Crystal, Symmetry, System, Theory, Calculated band gap [eV]
SrHgPb, P63mc, "(11-20) surface, 10.0 Å film", HSE06, 0.20
Mo3Ti4, Cm, "(010) surface, 6.3 Å thick layer", HSE06, 0.00
ScHfTaO6, P42nm, "(100) surface, 7.2 Å film", HSEsol, 5.00
ZnCdSeTe, Cc, "(010) surface, 17.2 Å thick layer", MS-PBEl, 1.46
Mg2Ir2Al, Immm, "(010) surface, 5.6 Å film", WC, 0.00
CoPd2Ni5, C2/m, -, PBEsol+DMFT, 0.00
Sr2CaI6, C2/m, "sheet, 2 layers", HSE06+D3, 5.03
Co3RhMn4, I4/mmm, "(100) surface, 6.1 Å thick layer", HSE06, 0.00